[r2SCAN ΔSCF on r2SCAN+rVV10 geometries] bare Si(100), with buckled dimers (p(2×2)), surface Si atom (bonded to H and 3 Si; 0.3 Å below the adsorbate-free surface's top heavy atom) beside reacted trisilylamine (split into H8NSi3 (on Si) and H (on Si)), coverage 0.85 per nm² (remark: its lab check passed, but had no case like this; other products may be lower): silicon 2p3/2 ionisation energy referred to the adsorbate-free surface's vacuum level after calibration against a single measured line = 104.37 eV, silicon 2p3/2 core-electron binding energy shift (ΔCEBE) from the same level in the substrate = 0.12 eV, Si 2p3/2 XPS shift due to initial-state effects, measured from the substrate's own peak = -0.10 eV, final-state (screening) contribution to the Si 2p3/2 binding energy shift from the substrate line = 0.22 eV
[r2SCAN ΔSCF on r2SCAN+rVV10 geometries] dried amorphous SiO2, with strained, exposed Si and 1.4 free OH per nm², Si atom (in C4H12NSi; bonded to 2 H and N, and to O of the surface) of reacted SiH2(NEt2)2 (split into C4H12NSi (on O) and C4H10N (on Si)), coverage 0.69 per nm² (remark: its lab check passed, but had no case like this; one small patch, and a learned potential made the glass; the surface is metastable, as it has a lower form; other products may be lower): silicon 2p3/2 ionisation energy referred to the adsorbate-free surface's vacuum level after calibration against a single measured line = 107.24 eV, silicon 2p3/2 core-electron binding energy shift (ΔCEBE) from the same level in the substrate = -1.57 eV, Si 2p3/2 XPS shift due to initial-state effects, measured from the substrate's own peak = -1.28 eV, final-state (screening) contribution to the Si 2p3/2 binding energy shift from the substrate line = -0.29 eV
[PBEsol ΔSCF on r2SCAN+rVV10 geometries] clean NiSi(010) (Pnma setting, b the shortest axis), surface Si atom (bonded to 4 Ni and Si, and to F of the adsorbate; 0.1 Å above the adsorbate-free surface's top heavy atom) beside reacted CF2 (split into CF (on Ni and Si) and F (on Si)), coverage 0.89 per nm² (remark: its lab check passed, but had no case like this; the thin slab distorts; the surface is metastable, as it has a lower form; other products may be lower): BE(Si 2p3/2) relative to the Fermi edge with single-line experimental calibration = 100.11 eV, silicon 2p3/2 core-electron binding energy shift (ΔCEBE) from the same level in the substrate = 0.34 eV
[r2SCAN ΔSCF on r2SCAN+rVV10 geometries] clean α-Al2O3(0001) slab, Si atom (bonded to 4 Cl) of intact adsorbed SiCl4, coverage 0.73 per nm² (remark: its lab check passed, but had no case like this; at best metastable, as a reacted form is lower): silicon 2p3/2 ionisation energy referred to the adsorbate-free surface's vacuum level after calibration against a single measured line = 109.88 eV
[r2SCAN ΔSCF on r2SCAN+rVV10 geometries] hydroxylated (-111) surface of monoclinic HfO2 with 2.3 terminal and 2.3 bridging OH groups per nm², Si atom (bonded to 2 N and 2 C) of intact adsorbed SiMe2(NMe2)2, coverage 0.76 per nm² (remark: its lab check passed, but had no case like this): silicon 2p3/2 ionisation energy referred to the adsorbate-free surface's vacuum level after calibration against a single measured line = 106.26 eV
[PBEsol ΔSCF on r2SCAN+rVV10 geometries] bare CoSi2(111) slab whose topmost trilayer is Si–Co–Si, surface Si atom (bonded to 3 Co and 2 Si, and to O of the adsorbate; level with the adsorbate-free surface's top heavy atom) beside reacted HCOOH (split into OH (on Si) and CHO (on Co and Si)), coverage 0.91 per nm² (remark: its lab check passed, but had no case like this; other products may be lower): BE(Si 2p3/2) relative to the Fermi edge with single-line experimental calibration = 99.83 eV, silicon 2p3/2 core-electron binding energy shift (ΔCEBE) from the same level in the substrate = 0.25 eV
[r2SCAN ΔSCF on r2SCAN+rVV10 geometries] pristine surface of amorphous InGaZnO4, Si atom (bonded to 3 H and N; Si-N 1.78 Å) of intact adsorbed trisilylamine, coverage 0.86 per nm² (remark: its lab check passed, but had no case like this; one small patch, and a learned potential made the glass; at best metastable, as a reacted form is lower): silicon 2p3/2 ionisation energy referred to the adsorbate-free surface's vacuum level after calibration against a single measured line = 106.61 eV
[r2SCAN ΔSCF on r2SCAN+rVV10 geometries] bare C54-phase TiSi2(001), surface Si atom (bonded to 3 Ti, and to C and Co of the adsorbate; 0.2 Å above the adsorbate-free surface's top heavy atom) beside reacted CoCp(CO)2 (split into C5H5Co (on Si and Ti), CO (on Ti) and CO (on Si and Ti)), coverage 0.64 per nm² (remark: its lab check passed, but had no case like this; the thin slab distorts; the surface is metastable, as it has a lower form; other products may be lower): BE(Si 2p3/2) relative to the Fermi edge with single-line experimental calibration = 99.17 eV, silicon 2p3/2 core-electron binding energy shift (ΔCEBE) from the same level in the substrate = 0.20 eV, Si 2p3/2 XPS shift due to initial-state effects, measured from the substrate's own peak = 0.08 eV, final-state (screening) contribution to the Si 2p3/2 binding energy shift from the substrate line = 0.12 eV
[HSE06 ΔSCF on r2SCAN+rVV10 geometries] amorphous Si3N4 (NH2: 4.3 nm⁻², NH: 4.3 nm⁻²), surface Si atom (bonded to 3 N, and to O of the adsorbate; 2.4 Å below the adsorbate-free surface's top heavy atom) beside reacted W(CO)6 (inserted into a surface Si-N bond), coverage 0.86 per nm² (remark: its lab check passed, but had no case like this; one small patch, and a learned potential made the glass; the surface is metastable, as it has a lower form; other products may be lower): silicon 2p3/2 ionisation energy referred to the adsorbate-free surface's vacuum level after calibration against a single measured line = 105.42 eV, silicon 2p3/2 core-electron binding energy shift (ΔCEBE) from the same level in the substrate = 0.15 eV
[PBEsol ΔSCF on r2SCAN+rVV10 geometries] clean NiAl(110), Si atom (bonded to H and N, and to 2 Ni of the surface) of intact adsorbed SiH3(NEt2), coverage 1.08 per nm² (remark: its lab check passed, but had no case like this): BE(Si 2p3/2) relative to the Fermi edge with single-line experimental calibration = 100.67 eV
[PBEsol ΔSCF on r2SCAN+rVV10 geometries] hydroxylated monoclinic ZrO2(-111) surface (4.5 bridging OH/nm²), Si atom (bonded to N and 3 C; one of 2 alike) of intact adsorbed SiMe3(NHSiMe3), coverage 0.75 per nm² (remark: its lab check passed, but had no case like this; a bond of the surface opens): silicon 2p3/2 ionisation energy referred to the adsorbate-free surface's vacuum level after calibration against a single measured line = 105.57 eV
[r2SCAN ΔSCF on r2SCAN+rVV10 geometries] bare Cu(111), Si atom (bonded to 3 H and N, and to 3 Cu of the surface; one of 2 alike) of intact adsorbed trisilylamine, coverage 1.14 per nm² (remark: its lab check passed, but had no case like this): BE(Si 2p3/2) relative to the Fermi edge with single-line experimental calibration = 100.83 eV
[PBEsol ΔSCF on r2SCAN+rVV10 geometries] gaseous vinyltrimethylsilane (SiMe3(vinyl)), Si atom (bonded to 4 C), isolated molecule: Si 2p3/2 CEBE (vs. vacuum, calibrated to one measured line) = 105.77 eV, silicon 2p3/2 core-electron binding energy shift (ΔCEBE) from Si bonded to 4 H in gaseous SiH4 = -1.33 eV
[r2SCAN ΔSCF on r2SCAN+rVV10 geometries] clean GaN(10-10), Si atom (in C2H6ClSi; bonded to 2 C and Cl, and to N of the surface) of reacted SiMe3Cl (split into C2H6ClSi (on Ga and N) and CH3 (on Ga)), coverage 1.01 per nm² (remark: its lab check passed, but had no case like this; other products may be lower): silicon 2p3/2 ionisation energy referred to the adsorbate-free surface's vacuum level after calibration against a single measured line = 106.74 eV
[PBEsol ΔSCF on r2SCAN+rVV10 geometries] bare Ru(0001) slab, Si atom (in SiH; bonded to H, and to 3 Ru of the surface) of reacted SiH3 (split into SiH (on Ru) and 2 × H (on Ru)), coverage 0.99 per nm² (remark: its lab check passed, but had no case like this; other products may be lower): BE(Si 2p3/2) relative to the Fermi edge with single-line experimental calibration = 99.00 eV
[RPBE ΔSCF on r2SCAN+rVV10 geometries] Mo(110), with half a layer of O in threefold hollows (2×1), Si atom (bonded to H and 3 C) of intact adsorbed SiHMe3, coverage 0.89 per nm² (remark: its lab check passed, but had no case like this; at best metastable, as a reacted form is lower): BE(Si 2p3/2) relative to the Fermi edge with single-line experimental calibration = 100.25 eV
[HSE06 ΔSCF on r2SCAN+rVV10 geometries] Si0.5Ge0.5(100)-(2×1) slab whose dimer atoms each carry one H, surface Si atom (bonded to H and 2 Ge, and to O of the adsorbate; 0.3 Å above the adsorbate-free surface's top heavy atom) beside adsorbed atomic O, coverage 0.82 per nm² (remark: one random arrangement of the alloy; a bond of the surface opens): silicon 2p3/2 ionisation energy referred to the adsorbate-free surface's vacuum level after calibration against a single measured line = 105.07 eV, silicon 2p3/2 core-electron binding energy shift (ΔCEBE) from the same level in the substrate = 1.06 eV